Compound, Space group, Case, Method, Result, experiment
α-PbO2-type germanium dioxide, #60, "[010], [100] shear strain component = +3%", r2SCAN meta-GGA, static dielectric constant 13.2, "unstrained GeO2 (phase not stated): static permittivity = 7.44 (in the basal plane, 298 K, infrared)"
Ag2H6Sn, #225, -, DFT (PBEsol), volume 10.1 Å³ per atom, -
Ruddlesden-Popper barium orthostannate, #139, -, G0W0+BSE, refractive index at 589 nm with excitons 2.079, -
TaPt, Pmma, -, r2SCAN+SOC, formation energy -0.66 eV per atom, -